Computed values

With r2SCAN, we obtain for a neutral Ge-on-Si antisite (next to 2 Ge, 7 Si and 5 Ta) in Ta3Ge2Si4 [C2] (27-atom cell, from the pure elements) (remark: doubtful: it includes the strain energy of another functional's geometry) a defect formation enthalpy ΔHf of 0.35 eV. With PBE, we obtain for a (11-20)-oriented TaSiC2 surface [No. 160] (4.8 Å film) (remark: doubtful: it includes the strain energy of another functional's geometry) a surface energy per unit area of 2.02 J/m2. Calculations on the neutral point defect Vac_Fe in spinel iron chromium sulfide (28-atom cell) with r2SCAN yield an avg. 1NN radial relaxation around the defect (+ outward, − inward) of 0.017 Å and a maximum atomic displacement in the host lattice of 0.070 Å. With PBEsol+D3, we obtain for a (100)-oriented CuAl2 surface [No. 12] (6.7 Å film) (remark: doubtful: it includes the strain energy of another functional's geometry) a surface energy per unit area of 1.40 J/m2. With EAM (force field), we obtain for FePd (iron palladium) [No. 166] (remark: without LO-TO splitting) an ω_max(Γ) of 245 cm⁻¹. Calculations on NiPdGeSi [No. 31] with PBE yield an electronic DOS in a window of about ±0.4 eV centered on the Fermi energy of 0.299 states/eV per atom. With r2SCAN, we obtain for the neutral point defect Vac_Si in ordered Si0.5Ge0.5 [No. 15] (32-atom cell) an avg. 1NN radial relaxation around the defect (+ outward, − inward) of -0.390 Å and a maximum atomic displacement in the host lattice of 1.120 Å. With PBE, we obtain for a sheet of SnPt2Se6 an E_vac − E_VBM of 5.56 eV.